Calculated properties

Calculations on oxygen on Co(0001), after 3 L of O2 at 300 K with kinetic Monte Carlo on the mean of r²SCAN and BEEF-vdW (remark: a bulk oxide is more stable) yield an oxygen coverage of 0.31 ML. With kinetic Monte Carlo on PET-MAD (a learned potential), we obtain for O-covered Re(0001) prepared by dosing 3 L of O$_{2}$ at 350 K an oxygen coverage of 0.55 ML. Calculations on O-covered Zr(0001) prepared by dosing 1 L of O$_{2}$ at 400 K with kinetic Monte Carlo on the mean of r²SCAN and BEEF-vdW yield an oxygen coverage of 0.11 ML. With kinetic Monte Carlo on PET-MAD (a learned potential), we obtain for O-covered W(110) prepared by dosing 1000 L of O$_{2}$ at 250 K an oxygen coverage of 0.76 ML.